Calculated properties

crystal & system & theory & Al-S distance [Å] \\
\hline
gaseous AlS & name: aluminium monosulfide & ωB97X-D3(BJ) & 2.022 \\